thermal ALD of TiAl on Al-terminated γ-TiAl(110) from Ti(CH3)Cl3, then Al(N(CH3)2)3, then H2, doses: 10 Pa for 2 s then 100 Pa for 10 s then 100 Pa for 10 s, with 5 s purges
functional: a mean-field microkinetic model on optB88-vdW//rev-vdW-DF2 (worse than guessing on published processes)
remark: this model missed its lab check; growth from the precursor alone may be false; the model has no sink for the precursor's carbon, so any that stays limits growth; saturation is unsure, as dense layers rebuild the surface; no growth of TiAl, with solid TiC favoured; that may be false, as this functional puts deposition too far uphill; not yet steady
net Al atom uptake per ALD cycle at 100 °C: 0.00 atoms/nm²
net Ti atom uptake per ALD cycle at 100 °C: 0.018 atoms/nm²

amorphous Si3N4 surface with 4.3 NH2 nm⁻² and 4.3 NH nm⁻², (cyclopentadienyl)tris(dimethylamido)hafnium adsorbed on a full inhibitor layer of benzenethiol (bound by PhSH + NH2* → C6H5S* + NH3; 3.4 per nm²), 1.16 nm² cell
functional: r²SCAN+rVV10
remark: one patch of a glass that a learned potential made; the slab has a lower form
min. d(H···H) between adsorbate and inhibitor: 2.22 Å
Hf height of the precursor above the pristine layer's top heavy atom: 2.1 Å
net charge of the adsorbed molecule by Bader charge analysis: 0.00 e

(111) surface of TiN with a full NH overlayer where the next nitrogen layer would lie, Hf atom (in Cl3Hf; bonded to 3 Cl, and to 3 N of the surface) of the adsorbed product of the step N-H* + HfCl4 → N-HfCl3* + HCl, coverage 1.08 per nm²
functional: RPBE ΔSCF on r²SCAN+rVV10 geometries
remark: not checked against measurements; an idealized termination; the product may have lower forms; less sure for a transition metal in a compound
Hf 4f7/2 CLS relative to Hf coordinated to 4 Cl in an isolated HfCl4 molecule, with the pre-adsorption surface work function added: -5.58 eV

amorphous indium zinc oxide with an atomic In:Zn ratio of 2:1, O atom (neighbours Zn at 1.86 Å (which has 4 O), In at 2.04 Å (5 O), In at 2.13 Å (6 O); 2.33 Å from the defect) at an O vacancy holding two H (charge +1; as two H on metals; the missing O was bonded to 3 In and 1 Zn; nearest metals In at 2.2 Å, In at 2.2 Å, In at 2.5 Å, Zn at 2.6 Å and In at 3.3 Å)
functional: HSE06 on r²SCAN geometries
remark: a learned potential made the glass; the structure isn't a minimum in HSE06; this form is never the stable one in HSE06
site-projected s spin magnetisation (PAW sphere): 0.005 electrons
p-orbital spin population in the atom's PAW sphere: 0.113 electrons

3C-SiC [F-43m], interstitial H, 3C polytype, charge 0, spin 1/2, about Cs symmetry, nucleus: Si with 4 C at 1.87 to 1.90 Å, 2.71 Å from the atom with the most spin, mean of 3 alike
functional: HSE06
remark: this charge is never the stable one; the cell is far too small for this state; the isotropic part lacks core polarization
isotropic HFCC of ²⁹Si: -6.29 MHz
²⁹Si anisotropic HFCC A_aniso (A∥ = A_iso + 2A_aniso): -0.56 MHz

gallium phosphide [#216], C_P at the (111) intrinsic stacking fault, charge -1, relative to its site in the bulk on the polar fault's lower-energy side
functional: HSE06 on r²SCAN geometries (VASP)
remark: not checked against measurements; uncertain by about 0.005 eV from the potential step across the fault
site energy at 0.4 Å from the fault center toward the anion face (hexagonal stacking): 0.044 eV
site energy at 2.8 Å from the fault center toward the cation face (hexagonal stacking): 0.033 eV
segregation energy in a cubic-stacked layer 5.9 Å from the fault centre towards the cation face: 0.004 eV

hydroxylated m-HfO2(-111) with terminal and bridging OH coverages of 2.3 and 2.3 nm⁻², C atom (in C12H30HfN3; bonded to 2 H, N, C and Hf) of the adsorbed product of the step O-H* + Hf(NEt2)4 → O-Hf(NEt2)3* + HNEt2, coverage 0.76 per nm²
functional: r²SCAN+rVV10
remark: the product may have lower forms
shortest C-H bond distance: 1.10 Å
C-H bond length (max): 1.11 Å
interatomic distance between bonded C and N atoms: 1.48 Å
bonded C–C distance: 1.52 Å
interatomic distance between bonded C and Hf atoms: 2.50 Å
vertical distance above the highest heavy atom of the adsorbate-free surface: 1.3 Å

a shorted capacitor of wurtzite Al0.67Sc0.33N (0001) between TiN(001) electrodes, 8 cation planes thick, ordered alloy with zigzag chains of the rarer cation, rock-salt TiN strained to fit the film, abrupt single-domain model
functional: r²SCAN+rVV10
remark: not checked against measurements
mean bulk cation–anion polar displacement along the out-of-plane direction: 0.50 Å

amorphous SiO2 with 4.1 OH/nm², reaction O-H* + Hf(NO3)4 → O-Hf(NO3)3* + HNO3 at a full inhibitor layer of bis(dimethylamino)dimethylsilane (bound by SiMe2(NMe2)2 + H* → SiC4H12N* + C2H7N; 2.1 per nm²), less one molecule per cell,, 1.45 nm² cell, gas at 10 Pa
functional: transition-state theory on r²SCAN+rVV10
remark: not checked against measurements; one patch of a glass that a learned potential made; the reference layer relaxed to a lower form; the slab has a lower form; with estimated vibrations
log10 of the net rate per site in s⁻¹ at 150 °C, for this reaction in the absence of competing ones: 2.1
log10 of the net rate per site in s⁻¹ at 250 °C, for this reaction in the absence of competing ones: 2.1
log10 of the net rate per site in s⁻¹ at 350 °C, for this reaction in the absence of competing ones: 1.8

amorphous gallium zinc oxide with an atomic Ga:Zn ratio of 5:1, Ga atom (neighbours O at 1.82, 1.88 and 1.90 Å; H at 1.55 Å; nearest metal Ga at 2.96 Å; 1.55 Å from the defect) at an O vacancy holding one H (charge 0; as H on metal; the missing O was bonded to 3 Ga; nearest metals Ga at 1.7 Å, Ga at 1.8 Å, Ga at 2.0 Å, Ga at 3.2 Å and Ga at 3.5 Å)
functional: r2SCAN
remark: a learned potential made the glass; this form is never the stable one in HSE06
site-projected s spin magnetisation (PAW sphere): 0.006 electrons
p-orbital spin population in the atom's PAW sphere: 0.014 electrons
d component of the site-projected spin magnetisation (PAW sphere): 0.008 electrons

Cu substituted at the Ta position in non-crystalline TaB2, mean over sites
functional: RPBE on r²SCAN geometries
remark: not checked against measurements; a learned potential made the glass; some hops end in hardly any well; sites were chosen for an easy hop of the host's atom
barrier to jump into a neighbouring Ta vacancy: 0.26 eV

chlorine-terminated silicon (111) with one Si-Cl bond per top-layer atom, etch step (*Si)3SiCl + HF(g) → (*Si)3SiF + HCl(g) (HF replacing Cl), 1.15 nm² cell
functional: r²SCAN+rVV10
Si-F distance at the transition state (a bond that the reaction forms): 1.91 Å
Cl-H distance at the transition state (a bond that the reaction forms): 1.49 Å
scissile F–H bond length in the transition structure: 1.18 Å
scissile Si–Cl bond length in the transition structure: 2.49 Å
lower limit on the imaginary-mode frequency ν_i at the saddle point: 487 cm^-1

SiH2(NHtBu)2 adsorbed on bare monoclinic ZrO2(-111), coverage 0.75 per nm², intact
functional: r²SCAN+rVV10
Bader charge on the adsorbate (net, positive for electron loss): 0.21 e
vacuum level shift ΔE_vac due to adsorption: -0.64 eV

amorphous WO3 with 4.1 OH per nm² (a model of tungsten's native oxide), reaction Hf(NEtMe)4 → Hf(NEtMe)3* + NEtMe* (Hf(NEtMe)4 = tetrakis(ethylmethylamido)hafnium), 1.46 nm² cell, gas at 10 Pa
functional: transition-state theory on rev-vdW-DF2//r²SCAN+rVV10
remark: this method missed its lab check on sticking probabilities; crowded by its periodic images; from a constrained structure, not a true saddle; one patch of a glass that a learned potential made; the product can fall back, so it assumes a further step that takes 1 s; with estimated vibrations
log10 of the net rate per site in s⁻¹ at 150 °C, for this reaction in the absence of competing ones: 3.9
log10 of the net rate per site in s⁻¹ at 250 °C, for this reaction in the absence of competing ones: 0.1
log10 of the net rate per site in s⁻¹ at 350 °C, for this reaction in the absence of competing ones: -2.8
log10 of the net rate per site in s⁻¹ at 450 °C, for this reaction in the absence of competing ones: -4.9

GaAs (F-43m) with C on 3.12% of the As sites (6.9×10²⁰ cm⁻³), periodic array of neutral dopants, at the undoped r2SCAN lattice, no spin-orbit coupling
functional: LAK on r²SCAN geometries
remark: not checked against measurements
free-hole-to-acceptor ratio p/N_A: 1

melt-quenched amorphous InGaZnO4 (quench rate 270 K/ps), Zn atom (with a share of the trapped electrons; neighbours O at 1.95, 1.97 and 2.01 Å; nearest metal Ga at 2.56 Å; 1.66 Å from the defect) at an O vacancy (charge 0; the missing O was bonded to 1 In, 1 Ga and 2 Zn; nearest metals Zn at 1.7 Å, Zn at 1.7 Å, Ga at 1.7 Å, In at 2.4 Å and In at 3.4 Å)
functional: HSE06 on r²SCAN geometries
remark: such values missed their lab check; a learned potential made the glass; includes a lasting rearrangement of the glass
⁶⁷Zn quadrupolar coupling constant C_Q: -9.6 MHz
η_Q: 0.61

gas-phase reaction Ca(OEt)2 → Ca(OH)(OEt) + C2H4
functional: PBE0-D3(BJ)
remark: not checked against measurements
one-step activation enthalpy at 298 K: 257.7 kJ mol⁻¹
single-step entropy of activation, ΔS‡, at 298 K and 1 bar: 4 J/(mol K)

gaseous ReCl4⁺, triplet, cation of: rhenium tetrachloride
functional: B2GP-PLYP-D3(BJ)//ωB97X-D3(BJ)
remark: the singlet is spin-contaminated, so the true gap is probably about twice this
ΔE_elec(singlet − triplet): 0.26 eV

dissociative electron ionisation of an isolated SbO(OH)2 molecule giving neutral Sb(OH)2, O⁺ and 2 outgoing electrons
functional: CCSD(T)//ωB97X-D3(BJ)
remark: not checked against measurements
thermochemical onset at 0 K: 16.74 eV

indium nitride [#186], γ-line for a rigid shift of 1/3[-1-123] on the (11-22) plane, between atomic planes 1.14 Å apart
functional: PBEsol on r²SCAN geometries
remark: not checked against measurements
unstable stacking fault energy γ_usf with relaxation only normal to the slip plane: 2173 mJ/m²

gas-phase dissociative electron attachment e⁻ + Si2 → Si⁻ + Si, parent molecule: disilicon
functional: CCSD(T)//ωB97X-D3(BJ)
remark: not checked against measurements
thermochemical onset at 0 K: 1.81 eV

CaCo2Si2 [#139]
functional: r2SCAN
remark: not checked against measurements
Si s contribution to the projected density of states at the Fermi level: 4 %
percentage Si p character of the projected density of states at the Fermi level: 29 %
Si d-state weight in the summed PDOS at E_F: 1 %

bare ruthenium(0001), reaction RuO4 → RuO3* + O* at a full inhibitor layer of ethanol (bound by EtOH → C2H5O* + ½ H2; 5.7 per nm²), 1.57 nm² cell, gas at 10 Pa
functional: transition-state theory on r²SCAN+rVV10
remark: not checked against measurements; a higher saddle may lie on the way; from a constrained structure, not a true saddle; the inhibitors move aside, over an unknown barrier; with estimated vibrations
log10 of the reactive sticking probability at 250 °C: 0.0

clean (111) surface of copper, N atom (bonded to N and C, and to Cu of the surface) of intact adsorbed benzotriazole, coverage 1.14 per nm²
functional: RPBE ΔSCF on r²SCAN+rVV10 geometries
remark: its lab check passed, but had no case like this
E_B(N 1s) (E_F = 0, calibrated to one experimental line): 399.37 eV